Calculated properties

We ran r²SCAN on PtYSi (P$\bar{6}$2m, no. 189) and found that its density is 9.23 g/cm³, its energy above competing phases is 159 meV/atom, its cohesive energy is 5.96 eV/atom and its states at Fermi level is 0.27 per eV per atom.
We ran r²SCAN+D4 on CuTe$_{2}$Br (P2$_{1}$/c, no. 14) and found that its density is 5.66 g/cm³ and its energy above competing phases is -40 meV/atom.